Computed values

CsKSiH6 in F-43m, (110) surface, 5.7 Å film; HSE; slab thickness between the outermost nuclei: 4.718 Å; smallest interatomic separation: 1.587 Å